DFT results

According to DFT (r2SCAN), YZrCo₄ [F4̄3m] has a PDOS(E_F) of yttrium 4d orbitals per eV per atom of Y of 0.38, a PDOS(E_F) of zirconium 4d orbitals per eV per atom of Zr of 0.46 and a PDOS(E_F) of cobalt 3d orbitals per eV per atom of Co of 0.60.

At the DFT (r2SCAN) level, Ca₂Pt₅P₂ [P4/mmm] shows an unscreened free-carrier plasma energy ħω_p of 2.75 eV, a minimum principal-axis bare plasma energy ħω_p,min of 2.62 eV, a lowest plasmon energy of 13.97 eV, a −Re(ε)/Im(ε) at a wavelength of 633 nm of 0.25, a fraction of incident sunlight absorbed by an opaque specimen of 39 % and a visible light transmission (VLT) through a 10 nm film of 19 %.